Relaxed structures from a DFT study of the reaction Si-O + HBr → Si-Br + H-O of one molecule with one Si-O bond in organosilicate glass (SiCOH) with one methyl group to three Si (modelled as Si30C10O55H30)

They can include metastable forms, forms that only their symmetry keeps from distorting, and reference structures, such as a clean host or a free molecule. Many lattices were held, and may come from another functional. Learned potentials proposed many of the starting structures, and made any amorphous part.

A cell of the film after the gas was taken out (10 C, 30 H, 55 O and 30 Si atoms), relaxed in r2SCAN+rVV10:
125
Lattice="12.0529 -0.1665 0.149 -0.1665 11.8521 0.194 0.1479 0.1981 12.4905" pbc="T T T"
O 10.38 0.072 0.25
H 2.881 3.972 0.528
O 3.793 9.126 0.53
C 8.325 9.467 0.541
H 9.4 9.645 0.585
O 4.204 1.177 0.69
Si 2.622 1.556 0.743
Si 8.726 5.381 0.761
H 7.831 10.317 1.017
O 5.66 7.347 1.131
H 8.095 8.579 1.134
O 6.63 2.108 1.171
C 2.342 3.31 1.214
H 1.277 3.563 1.169
H 10.241 7.265 1.193
O 9.288 2.14 1.422
Si 10.091 0.764 1.68
Si 5.431 1.172 1.714
O 7.926 4.339 1.727
H 2.788 6.348 1.675
Si 4.399 8.198 1.724
O 1.864 0.537 1.788
C 9.711 6.525 1.799
Si 7.892 2.756 1.958
O 5.832 11.519 2.138
H 2.703 3.507 2.229
H 10.454 5.93 2.339
C 3.135 7.065 2.424
O 11.453 1.088 2.497
H 9.102 7.053 2.539
O 8.987 11.608 2.702
H 2.27 7.627 2.787
Si 0.709 0.472 2.924
O 4.965 9.143 2.927
O 4.895 1.727 3.152
H 11.713 7.735 3.156
H 3.552 6.5 3.264
Si 5.693 10.49 3.393
O 7.755 2.411 3.518
O 0.095 10.801 3.451
O 7.183 10.16 3.952
Si 8.575 10.971 4.126
C 11.715 7.915 4.233
O 1.228 1.174 4.279
H 0.653 7.828 4.473
Si 4.917 1.02 4.62
Si 11.336 9.663 4.634
O 9.729 9.955 4.583
O 4.84 11.26 4.554
H 10.986 7.24 4.692
O 8.56 0.349 4.982
Si 7.762 1.767 4.988
O 3.614 1.461 5.423
O 6.226 1.516 5.44
H 6.292 7.75 5.46
Si 2.009 1.478 5.672
H 1.705 3.92 5.66
O 8.492 2.829 5.937
H 6.882 6.154 5.958
H 5.148 6.51 6.005
C 6.143 6.933 6.174
O 11.795 9.983 6.152
C 1.455 3.095 6.333
H 0.369 3.088 6.479
O 1.728 0.313 6.76
H 11.956 6.651 7.036
H 1.921 3.284 7.306
Si 8.911 3.222 7.435
O 9.71 4.626 7.41
H 0.733 5.442 7.638
Si 11.308 10.096 7.682
C 0.037 6.265 7.821
Si 6.319 7.53 7.902
O 3.191 10.278 7.933
O 10.483 11.463 7.906
O 9.862 2.052 8.044
O 10.366 8.84 8.037
O 7.762 8.268 8.085
O 5.165 8.618 8.238
Si 1.909 11.22 8.203
O 8.088 0.071 8.291
O 7.571 3.334 8.331
H 3.643 4.619 8.386
Si 9.627 0.525 8.535
H 0.491 6.946 8.547
O 0.597 10.282 8.452
Si 10.483 5.466 8.591
O 6.201 6.28 8.944
Si 9.153 8.206 8.899
Si 4.454 9.902 8.884
O 5.428 11.196 8.911
H 3.094 6.133 9.125
O 9.531 6.658 9.153
O 2.404 0.261 9.331
C 3.587 5.176 9.328
Si 6.731 11.837 9.604
O 10.681 4.436 9.823
Si 7.162 2.996 9.866
O 6.61 1.479 9.965
H 2.962 4.603 10.019
Si 5.283 5.43 9.985
O 9.841 0.442 10.139
O 5.993 4.002 10.298
O 9.022 9.04 10.279
O 3.946 9.544 10.373
O 0.217 0.323 10.682
H 1.293 7.995 10.662
Si 1.813 0.238 10.839
O 8.488 3.179 10.785
O 7.189 10.909 10.835
Si 9.993 3.714 11.085
O 6.654 8.401 11.24
Si 10.904 0.852 11.28
Si 7.848 9.512 11.319
O 10.971 2.463 11.416
O 5.232 6.221 11.417
H 2.503 6.997 11.496
C 1.919 7.921 11.558
O 2.267 1.517 11.706
Si 3.009 9.4 11.689
O 2.084 10.738 11.794
Si 6.361 7.107 12.165
O 9.915 4.766 12.303
O 7.755 6.307 12.33
H 1.252 7.848 12.423
